Ta2VMo3 (space group P4/mmm) by r²SCAN → modulus of rigidity (G) 67.1 GPa, elastic modulus 184 GPa, Poisson's ratio ν 0.37, crystallographic density D_x 12.2 g/cm^3, bulk modulus (K) 238 GPa, universal anisotropy index (5G_V/G_R + K_V/K_R − 6) 1.1